Computed values

Within r²SCAN, Al<sub>2</sub>ScPd<sub>3</sub> (space group P4/mmm) is found to have a ρλ figure of merit for c-axis transport of 20.20 10⁻¹⁶ Ω m².
In<sub>2</sub>AlP<sub>3</sub> (space group P-3m1) ((0001) in-plane biaxial strain of -1%) was studied in r²SCAN, where its ρλ figure of merit for c-axis transport equals 13.80 10⁻¹⁶ Ω m², its energy relative to the unstrained structure equals 1.809 meV/atom and its avg. in-plane stress (+ = tension) equals -1.616 GPa.
Sr<sub>2</sub>Y (space group R-3m) was studied in GGA-PBEsol, where its ρλ figure of merit for c-axis transport equals 21.95 10⁻¹⁶ Ω m².
Within r²SCAN, ScPdSi (space group P63/mmc) (on the lattice of LaPdSi) is found to have a ρλ figure of merit for c-axis transport of 27.80 10⁻¹⁶ Ω m².
TiNb<sub>3</sub>C<sub>2</sub> (space group P3m1) was studied in GGA-PBEsol, where its ρλ figure of merit for c-axis transport equals 17.00 10⁻¹⁶ Ω m².
Within r²SCAN, Sc<sub>3</sub>NiCu<sub>2</sub> (space group P4/mmm) is found to have a ρλ figure of merit for c-axis transport of 12.65 10⁻¹⁶ Ω m².
Within r²SCAN, InGeGaTe<sub>3</sub> (space group P3m1) is found to have a ρλ figure of merit for c-axis transport of 27.53 10⁻¹⁶ Ω m².
Mg2WCu3 (space group P4/mmm) was studied in r²SCAN, where its ρλ figure of merit for c-axis transport equals 11.90 10⁻¹⁶ Ω m².
Within GGA-PBEsol, Pt3Cd2 (space group P-3m1) is found to have a ρλ figure of merit for c-axis transport of 14.69 10⁻¹⁶ Ω m².
Within r²SCAN, TaW<sub>2</sub>N<sub>3</sub> (space group R32) is found to have a ρλ figure of merit for c-axis transport of 6.867 10⁻¹⁶ Ω m².
Al<sub>2</sub>B (space group R-3m) was studied in r²SCAN, where its ρλ figure of merit for c-axis transport equals 7.537 10⁻¹⁶ Ω m².
Within GGA-PBEsol, Cd<sub>2</sub>AgZn (space group P4mm) (with the lattice vectors of Au<sub>2</sub>AgZn) is found to have a ρλ figure of merit for c-axis transport of 10.46 10⁻¹⁶ Ω m².
Ta<sub>3</sub>W<sub>2</sub>Ti (space group P3m1) was studied in r²SCAN, where its ρλ figure of merit for c-axis transport equals 8.697 10⁻¹⁶ Ω m².
Within r²SCAN, Zr2Nb2Zn (space group I4/mmm) is found to have a ρλ figure of merit for c-axis transport of 20.66 10⁻¹⁶ Ω m².
Within GGA-PBEsol, SrPdRuGe2 (space group I-4m2) (on the lattice of SrNiRuGe2) is found to have a ρλ figure of merit for c-axis transport of 15.02 10⁻¹⁶ Ω m².
BaY<sub>2</sub>S<sub>3</sub> (space group P-3m1) was studied in r²SCAN (remark: doubtful), where its ρλ figure of merit for c-axis transport equals 25.64 10⁻¹⁶ Ω m².
WTiC (space group P-3m1) (with the lattice vectors of WMoC) was studied in GGA-PBEsol, where its ρλ figure of merit for c-axis transport equals 21.61 10⁻¹⁶ Ω m².
LaCaPtAl (space group R3m) was studied in r²SCAN, where its ρλ figure of merit for c-axis transport equals 90.21 10⁻¹⁶ Ω m².
SrZn<sub>2</sub>AlGe (space group I4mm) was studied in r²SCAN, where its ρλ figure of merit for c-axis transport equals 35.41 10⁻¹⁶ Ω m².
TaNb<sub>2</sub>Pd<sub>3</sub> (space group P4/mmm) was studied in r²SCAN, where its ρλ figure of merit for c-axis transport equals 7.637 10⁻¹⁶ Ω m².
Within GGA-PBEsol, LaAgCuAl3 (space group P-6m2) (on the lattice of LaAgCuZn3) is found to have a ρλ figure of merit for c-axis transport of 25.36 10⁻¹⁶ Ω m².
BaNiSnGe<sub>2</sub> (space group I4mm) was studied in r²SCAN, where its ρλ figure of merit for c-axis transport equals 22.87 10⁻¹⁶ Ω m².
ScHfAl (space group P4/nmm) (with the lattice vectors of ScHfSn) was studied in r²SCAN, where its ρλ figure of merit for c-axis transport equals 30.37 10⁻¹⁶ Ω m².
Within r²SCAN, Pd<sub>3</sub>GeSi<sub>2</sub> (space group P4/mmm) is found to have a ρλ figure of merit for c-axis transport of 12.50 10⁻¹⁶ Ω m².